Calculated properties

| Formula | Case | Functional | Remark | Result |
|---|---|---|---|---|
| thermal ALD of W on W(110) from WCl6, then HI, then H2 | doses: 10 Pa for 2 s then 100 Pa for 10 s then 100 Pa for 10 s, with 5 s purges | a mean-field microkinetic model on optB88-vdW//rev-vdW-DF2 (worse than guessing on published processes) | this model missed its lab check | bottom of the ALD process temperature window, scan of 50–400 °C 275 °C; upper temperature limit of the ALD window (scanned from 50 to 400 °C) 400 °C |
| three-reactant thermal ALD of platinum on the Pt(111) facet, with a Pt(CH₃)₂(CO)₂ dose, then an O₂ dose, then a H₂ dose | doses: 10 Pa for 2 s then 100 Pa for 10 s then 100 Pa for 10 s, with 5 s purges | a mean-field microkinetic model on rev-vdW-DF2 (worse than guessing on published processes) | this model missed its lab check; the model has no sink for the precursor's carbon, so any that stays limits growth; saturation is unsure, as dense layers rebuild the surface; the precursor may go on decomposing, so the real window may end far lower; the film may be impure | bottom of the ALD process temperature window, scan of 50–400 °C 175 °C |
| Ir thermal ALD (Ir(EtCp)(COD)/purge/O₂/purge/H₂/purge) on Ir(211) | doses: 10 Pa for 2 s then 100 Pa for 10 s then 100 Pa for 10 s, with 5 s purges, cod: 1,5-cyclooctadiene | a mean-field microkinetic model on r2SCAN+rVV10//rev-vdW-DF2 (worse than guessing on published processes) | this model missed its lab check; every site acts as a step edge in the model; the precursor already loosens a ligand as it lands; the model has no sink for the precursor's carbon, so any that stays limits growth; near this end, the cycles swing, perhaps falsely, and their mean is taken | bottom of the ALD process temperature window, scan of 50–400 °C 350 °C |
| CuCp(P(CH₃)₃)/H₂ thermal ALD of Cu on Cu(111) | doses: 10 Pa for 2 s then 100 Pa for 10 s, with 5 s purges | a mean-field microkinetic model on r2SCAN+rVV10//rev-vdW-DF2 (worse than guessing on published processes) | this model missed its lab check; the precursor already loosens a ligand as it lands; the model has no sink for the precursor's carbon, so any that stays limits growth | bottom of the ALD process temperature window, scan of 50–400 °C 50 °C |
| Rh-on-Rh(100) thermal ALD with bis(ethylene)(cyclopentadienyl)rhodium dosed before O₃ in each cycle | doses: 10 Pa for 2 s then 100 Pa for 10 s, with 5 s purges | a mean-field microkinetic model on RPBE//rev-vdW-DF2 (worse than guessing on published processes) | this model missed its lab check; the precursor already loosens a ligand as it lands; the model has no sink for the precursor's carbon, so any that stays limits growth; saturation is unsure, as dense layers rebuild the surface | bottom of the ALD process temperature window, scan of 50–400 °C 150 °C |
| thermal ALD of Mo on Mo(111) from MoO2Cl2, then CH3OH | doses: 10 Pa for 2 s then 100 Pa for 10 s, with 5 s purges | a mean-field microkinetic model on rev-vdW-DF2 (worse than guessing on published processes) | this model missed its lab check; the precursor may go on decomposing, so the real window may end far lower; the film may be impure; the window has gaps | bottom of the ALD process temperature window, scan of 50–400 °C 225 °C; upper temperature limit of the ALD window (scanned from 50 to 400 °C) 400 °C |
| thermal ALD of Ru on Ru(10-11) from Ru(Me-amd)2(CO)2, then O2 | doses: 10 Pa for 2 s then 100 Pa for 10 s, with 5 s purges, Me-amd: N,N'-dimethylacetamidinate | a mean-field microkinetic model on r2SCAN+rVV10//rev-vdW-DF2 (worse than guessing on published processes) | this model missed its lab check; the precursor already loosens a ligand as it lands; the model has no sink for the precursor's carbon, so any that stays limits growth; saturation is unsure, as dense layers rebuild the surface | bottom of the ALD process temperature window, scan of 50–400 °C 275 °C |
| thermal ALD of Ni on Ni(111) using Ni(dmap)2 followed by NH₃ and then H₂ | doses: 10 Pa for 2 s then 100 Pa for 10 s then 100 Pa for 10 s, with 5 s purges, dmap: 1-dimethylamino-2-propoxide | a mean-field microkinetic model on r2SCAN+rVV10//rev-vdW-DF2 (worse than guessing on published processes) | this model missed its lab check; the model has no sink for the precursor's carbon, so any that stays limits growth | bottom of the ALD process temperature window, scan of 50–400 °C 225 °C |